DFT results

In experiments on KBH4 (F-43m), a = 6.729 Å (cubic). Calculations on cubic potassium tetrahydridoborate (space group F-43m) with DFT-PBE (remark: doubtful) yield a lattice parameter a of 6.660 Å.
Calculations on ordered Al0.25Ga0.75P (space group P-43m) with PET-OMAD-S+D3(BJ) (machine-learned potential) yield a formation energy per atom of -0.41 eV atom⁻¹.
Calculations on neutral V_S in GaS (gallium monosulfide) (space group R-3m) (under +2.4% of biaxial strain in the (0001) plane, 52-atom cell) with PBE+D3(BJ) yield a mean radial displacement of the defect's first coordination shell (positive outward) of -0.224 Å and a largest displacement of a host atom of 0.248 Å.
Calculations on a free-standing 2D crystal of Ga5AlSe6 with DFT (LDA) (remark: doubtful) yield an electron affinity of 4.25 eV.
Calculations on the ordered Ta0.5Nb0.5C(110) surface (space group P4/mmm) (8.9 Å film) with RPBE yield a near-Fermi-level density of states (DOS, window half-width ≈ 0.2 eV) of 0.364 states/eV per atom.
Calculations on the (100) surface of AlTaO4 (space group C2/m) (17.4 Å film) with HSE06@PBE yield an electron affinity of 3.19 eV.
With DFT-PBEsol, we obtain for a neutral Sn-on-Ge antisite (next to 1 Ge and 3 Sn) in SnGe3 (space group P63mc) (32-atom cell) a mean radial displacement of the defect's first coordination shell (positive outward) of 0.113 Å and a largest displacement of a host atom of 0.150 Å.
Calculations on the ordered AgCl0.6Br0.4(100) surface (space group Immm) (3.9 Å film) with SevenNet-0 (machine-learned potential) yield a surface formation energy of 0.06 J/m2.
With DFT-PBE, we obtain for Zr_Nb in LiNbO2 (lithium niobite) (space group P63/mmc) (under +1% of biaxial strain in the (0001) plane, 1 in 8) a computed largest energy gap near the Fermi level of 1.401 eV and a computed HOMO-LUMO energy gap ΔEHL of 0.000 eV.
Calculations on the MnSiSb2(11-20) surface (space group P3m1) (6.0 Å film) with DFT-PBEsol yield a magnetic moment of 0.91 μB/atom.
Calculations on the TaVC2(11-20) surface (space group R-3m) (4.6 Å film) with DFT-PBE yield a computed energy gap of 0.00 eV.
Calculations on Al14GeP12As3 (space group Cm) with DFT (LDA) (remark: doubtful) yield a maximum local spin moment of 0.000 μ_B.
With DFT-PBEsol, we obtain for the InZr2C MAX phase(10-10) surface (space group P63/mmc) (8.7 Å film) a surface formation energy of 2.35 J/m2.
Calculations on the Al2NP(100) surface (space group P-4m2) (12.4 Å film) with DFT-PBE yield an ionisation energy of 4.84 eV.
With PW91, we obtain for the GaIn2SbAs2(11-20) surface (space group P3m1) (8.6 Å film) an ionisation energy of 4.71 eV.
With DFT-r2SCAN, we obtain for a free-standing 2D crystal of InTe (indium(II) telluride) (space group P63/mmc) (1 layer) an electron affinity of 3.76 eV.
With DFT-PBE, we obtain for the TaHfN2(11-20) surface (space group P-6m2) (4.6 Å film) a mean NN distance of 2.047 Å, a slab thickness between the outermost nuclei of 2.969 Å and a shortest interatomic distance d_min of 1.984 Å.
Calculations on a free-standing 2D crystal of 1T-PtSSe (5 layers) with DFT (LDA) yield a vacuum work function of 4.40 eV.
Calculations on B incorporated on the Zn sublattice in ilmenite-type zinc metagermanate (site fraction 1/8) with DFT-PBE yield an energy of substitution of 0.53 eV.
With PET-OMAD-S (machine-learned potential), we obtain for Ga_Si in stishovite (silicon(IV) oxide) (space group P42/mnm) (1 in 8) an energy of substitution of 4.89 eV.
Calculations on the (110) surface of YLuN2 (space group P4/mmm) (9.5 Å film) with DFT (LDA) yield an ionisation energy of 3.46 eV.
Calculations on the ZrSiC2(10-10) surface (space group P63mc) (8.6 Å film) with HSE06@PBE yield a computed energy gap of 0.78 eV.
With DFT-PBE, we obtain for Al2AsSb (space group R3m) a V/N of 26.8 A^3/atom.
With PET-MAD-S 1.6+D3(BJ) (machine-learned potential), we obtain for the GaSc5N6(100) surface (space group C2/m) (13.5 Å film) a surface formation energy of 1.68 J/m2.